First-principles data

At the DFT (r2SCAN) level, He at an interstitial site ($\mathrm{He_{i}}$) in V$_3$SiC$_2$ (#194) shows a binding energy of one added He atom of -4.14 eV, a volume that one added He atom takes up of 8.2 Å³ and a change of the cell's net moment with one He atom added of 0.00 μB.